First-principles data

compound & space group & case & theory & remark & result \\
\hline
TaN & P-6m2, no. 187 & WC-type structure, in biaxial tension in (10-10), equal strains in the plane, free along its normal & r2SCAN meta-GGA & - & out-of-plane strain at 12% biaxial strain -4.9 %; out-of-plane strain at 14% biaxial strain -5.7 %; out-of-plane strain at 16% biaxial strain -6.5 %; out-of-plane strain at 17% biaxial strain -6.9 %; out-of-plane strain at 18% biaxial strain -7.4 % \\
AlN & P63mc & ordered alloy with Sc on 1 of 4 Al sites, wurtzite structure, neutral Al3ScN4 cell of symmetry P3m1, Sc fills whole (0001) planes, in shear on (10-10) along [-12-10], other stresses relaxed & r2SCAN meta-GGA & - & strain normal to the shear plane at 1.4% shear strain 0.0 %; strain normal to the shear plane at 3.5% shear strain 0.1 %; strain normal to the shear plane at 7% shear strain 0.5 %; strain normal to the shear plane at 10.5% shear strain 1.1 %; strain normal to the shear plane at 14% shear strain 1.8 %; strain normal to the shear plane at 17.5% shear strain 2.6 % \\
Mo & Im-3m, no. 229 & in shear on (110) along [001], other stresses relaxed & r2SCAN meta-GGA & - & strain normal to the shear plane at 21% shear strain 4.1 %; strain normal to the shear plane at 24.5% shear strain 5.3 %; strain normal to the shear plane at 28% shear strain 6.5 %; strain normal to the shear plane at 31.5% shear strain 7.8 %; strain normal to the shear plane at 35% shear strain 8.9 %; strain normal to the shear plane at 38.5% shear strain 10.0 % \\
SiC & P63mc & 4H polytype, in shear on (11-22) along [-1-123], other stresses relaxed & r2SCAN meta-GGA & - & strain normal to the shear plane at 1.4% shear strain 0.1 %; strain normal to the shear plane at 3.5% shear strain 0.2 %; strain normal to the shear plane at 7% shear strain 0.5 %; strain normal to the shear plane at 10.5% shear strain 0.7 %; strain normal to the shear plane at 14% shear strain 0.9 %; strain normal to the shear plane at 17.5% shear strain 1.1 % \\
Ir & Fm-3m & under a constant hydrostatic pressure of 8 GPa, in shear on (111) along [11-2], other stresses relaxed, stress and strain counted from the hydrostatic state & r2SCAN meta-GGA & past the first instability in r2SCAN & strain normal to the shear plane at 12.2% shear strain 1.2 %; strain normal to the shear plane at 14% shear strain 1.5 %; strain normal to the shear plane at 15.2% shear strain 1.8 %; strain normal to the shear plane at 17.5% shear strain 2.4 %; strain normal to the shear plane at 21% shear strain 3.5 % \\
Pd & Fm-3m & in shear on (111) along [11-2], other stresses relaxed & r2SCAN meta-GGA & a lower, probably false magnetic state was set aside & strain normal to the shear plane at 1.4% shear strain 0.0 %; strain normal to the shear plane at 3.5% shear strain 0.1 %; strain normal to the shear plane at 5.2% shear strain 0.2 %; strain normal to the shear plane at 7% shear strain 0.2 %; strain normal to the shear plane at 10.5% shear strain 0.3 %; strain normal to the shear plane at 14% shear strain 0.4 % \\
La$_{2}$O$_{3}$ & P-3m1, no. 164 & A-type structure, in shear on (11-20) along [0001], other stresses relaxed & r2SCAN meta-GGA & the indices depend on the axes' setting, which may be turned 180° about c from the usual one & strain normal to the shear plane at 38.5% shear strain 7.5 % \\
Ta & Im-3m, no. 229 & in shear on (001) along [100], other stresses relaxed & r2SCAN meta-GGA & - & strain normal to the shear plane at 21% shear strain 0.6 %; strain normal to the shear plane at 21.9% shear strain 0.2 %; strain normal to the shear plane at 22.3% shear strain -0.2 % \\
GaAs & F-43m, no. 216 & ordered alloy with antimony at a site fraction x = 1/8 on the arsenic sublattice, neutral Ga8As7Sb cell of symmetry F-43m, in shear on (111) along [11-2], other stresses relaxed & r2SCAN meta-GGA & - & strain normal to the shear plane at 21% shear strain 0.2 %; strain normal to the shear plane at 24.5% shear strain 0.1 %; strain normal to the shear plane at 28% shear strain -0.1 %; strain normal to the shear plane at 31.5% shear strain -0.4 %; strain normal to the shear plane at 35% shear strain -0.7 %; strain normal to the shear plane at 38.5% shear strain -1.0 % \\
Si$_{3}$N$_{4}$ & P6$_{3}$/m, no. 176 & β-Si3N4-type structure, in shear on (0001) along [-12-10], other stresses relaxed & r2SCAN meta-GGA & - & strain normal to the shear plane at 21% shear strain -2.0 %; strain normal to the shear plane at 24.5% shear strain -2.6 %; strain normal to the shear plane at 28% shear strain -3.3 %; strain normal to the shear plane at 28.9% shear strain -3.7 % \\
ZrB$_{2}$ & P6/mmm, no. 191 & AlB2-type structure, in shear on (0001) along [2-1-10], other stresses relaxed & r2SCAN meta-GGA & past the first instability in r2SCAN & strain normal to the shear plane at 24.5% shear strain 7.4 %; strain normal to the shear plane at 28% shear strain 9.3 %; strain normal to the shear plane at 31.5% shear strain 11.3 %; strain normal to the shear plane at 35% shear strain 13.3 % \\
TiSi2 & Fddd & C54 structure, axes b < a < c, in shear on (001) along [100], other stresses relaxed & r2SCAN meta-GGA & - & strain normal to the shear plane at 1.4% shear strain 0.0 %; strain normal to the shear plane at 3.5% shear strain 0.0 %; strain normal to the shear plane at 7% shear strain 0.0 %; strain normal to the shear plane at 10.5% shear strain 0.1 %; strain normal to the shear plane at 14% shear strain 0.4 %; strain normal to the shear plane at 17.5% shear strain 0.9 % \\
W & Im-3m, no. 229 & under a constant hydrostatic tension of 2 GPa, in shear on (112) along [-1-11], other stresses relaxed, stress and strain counted from the hydrostatic state & r2SCAN meta-GGA & - & strain normal to the shear plane at 19.2% shear strain 1.8 %; strain normal to the shear plane at 21% shear strain 2.0 % \\
WSi$_{2}$ & I4/mmm, no. 139 & C11b structure, in shear on (010) along [100], other stresses relaxed & r2SCAN meta-GGA & past the first instability in r2SCAN & strain normal to the shear plane at 17.5% shear strain 2.8 %; strain normal to the shear plane at 21% shear strain 4.1 %; strain normal to the shear plane at 24.5% shear strain 5.6 %; strain normal to the shear plane at 28% shear strain 7.4 %; strain normal to the shear plane at 29.8% shear strain 8.4 %; strain normal to the shear plane at 31.5% shear strain 10.3 % \\
Rh & Fm-3m & in biaxial tension in (111), equal strains in the plane, free along its normal & r2SCAN meta-GGA & run without spin, though a magnetic state lies lower at the highest stress; past the first instability in r2SCAN & out-of-plane strain at 10% biaxial strain -5.4 %; out-of-plane strain at 12% biaxial strain -6.6 %; out-of-plane strain at 14% biaxial strain -8.0 %; out-of-plane strain at 16% biaxial strain -9.6 % \\
Cu & Fm-3m, no. 225 & in biaxial tension in (110), equal strains in the plane, free along its normal & r2SCAN meta-GGA & past the first instability in r2SCAN & out-of-plane strain at 8% biaxial strain -4.3 %; out-of-plane strain at 10% biaxial strain -4.9 %; out-of-plane strain at 12% biaxial strain -5.4 %; out-of-plane strain at 14% biaxial strain -5.9 %; out-of-plane strain at 16% biaxial strain -6.2 %; out-of-plane strain at 18% biaxial strain -6.5 % \\
Si & Fd-3m & ordered alloy with B on 1 of 16 Si sites, neutral Si15B cell of symmetry F-43m, in shear on (111) along [11-2], other stresses relaxed & r2SCAN meta-GGA & - & strain normal to the shear plane at 1.4% shear strain 0.0 %; strain normal to the shear plane at 3.5% shear strain -0.1 %; strain normal to the shear plane at 7% shear strain -0.1 %; strain normal to the shear plane at 10.5% shear strain -0.2 %; strain normal to the shear plane at 14% shear strain -0.3 %; strain normal to the shear plane at 17.5% shear strain -0.2 % \\
Ge & Fd-3m, no. 227 & under a constant hydrostatic pressure of 8 GPa, in shear on (111) along [11-2], other stresses relaxed, stress and strain counted from the hydrostatic state & r2SCAN meta-GGA & - & strain normal to the shear plane at 21% shear strain 0.2 %; strain normal to the shear plane at 24.5% shear strain 0.0 %; strain normal to the shear plane at 28% shear strain -0.1 % \\
Ru & P63/mmc & under a constant hydrostatic pressure of 8 GPa, in shear on (0001) along [1-100], other stresses relaxed, stress and strain counted from the hydrostatic state & r2SCAN meta-GGA & - & strain normal to the shear plane at 17.5% shear strain 2.4 % \\
Al2O3 & R-3c & corundum-type structure, in biaxial tension in (10-10), equal strains in the plane, free along its normal & r2SCAN meta-GGA & - & out-of-plane strain at 0.8% biaxial strain -0.5 %; out-of-plane strain at 2% biaxial strain -1.1 %; out-of-plane strain at 4% biaxial strain -2.0 %; out-of-plane strain at 6% biaxial strain -2.9 %; out-of-plane strain at 8% biaxial strain -3.6 % \\
InP & F-43m, no. 216 & in shear on (111) along [-1-12], other stresses relaxed & r2SCAN meta-GGA & - & strain normal to the shear plane at 21% shear strain 1.1 %; strain normal to the shear plane at 24.5% shear strain 1.6 %; strain normal to the shear plane at 28% shear strain 2.1 % \\
GaN & P6$_{3}$mc, no. 186 & wurtzite structure, in shear on (10-11) along [-12-10], other stresses relaxed & r2SCAN meta-GGA & - & strain normal to the shear plane at 1.4% shear strain 0.0 %; strain normal to the shear plane at 3.5% shear strain 0.0 %; strain normal to the shear plane at 7% shear strain 0.1 %; strain normal to the shear plane at 10.5% shear strain 0.2 %; strain normal to the shear plane at 14% shear strain 0.4 %; strain normal to the shear plane at 17.5% shear strain 0.6 % \\
SiO2 & P3121 & α-quartz structure, in shear on (10-11) along [-12-10], other stresses relaxed & r2SCAN meta-GGA & the indices depend on the axes' setting, which may be turned 180° about c from the usual one & strain normal to the shear plane at 36.4% shear strain -0.9 %; strain normal to the shear plane at 38.5% shear strain -0.9 %; strain normal to the shear plane at 42% shear strain -2.0 % \\
TiN & Fm-3m & in shear on (110) along [001], other stresses relaxed & r2SCAN meta-GGA & - & strain normal to the shear plane at 1.4% shear strain 0.0 %; strain normal to the shear plane at 3.5% shear strain 0.0 %; strain normal to the shear plane at 7% shear strain -0.1 %; strain normal to the shear plane at 10.5% shear strain -0.2 %; strain normal to the shear plane at 14% shear strain -0.3 %; strain normal to the shear plane at 17.5% shear strain -0.4 % \\